Computed values

Q: What does r2SCAN meta-GGA give for ZnAlAsS in Pmm2?
A: The compression modulus is 73 GPa.

Q: What does r2SCAN meta-GGA give for Hf4PdCu in Cmmm?
A: The compression modulus is 135 GPa.

Task: estimate the r2SCAN meta-GGA result for Li2CdGeO4 in Pmn21.
Answer: compression modulus 83 GPa

Q: What does r2SCAN+U give for PdV2O6 in C2/c?
A: The compression modulus is 59 GPa.

Q: What does r2SCAN+rVV10 give for Mo3Al2GeSi3 in C2?
A: The compression modulus is 197 GPa.

Task: estimate the r2SCAN+rVV10 result for Pb2Bi2Te5 in P-3m1.
Answer: compression modulus 29 GPa

Q: What does r2SCAN+rVV10 give for ordered ZnTe0.25Se0.75 in R3m?
A: The compression modulus is 63 GPa.

Task: estimate the r2SCAN+U result for ludwigite-type Ni2AlO2(BO3).
Answer: compression modulus 205 GPa

Q: What does r2SCAN meta-GGA give for CaNiSi2 in Cmcm?
A: The compression modulus is 102 GPa.

Task: estimate the r2SCAN+rVV10 result for KTa2Se4 in Pm.
Answer: compression modulus 41 GPa

Task: estimate the r2SCAN meta-GGA result for Ga5As3Te3 in Cm.
Answer: compression modulus 49 GPa

Task: estimate the r2SCAN meta-GGA result for Nd3CuGa3 in C2/m.
Answer: compression modulus 62 GPa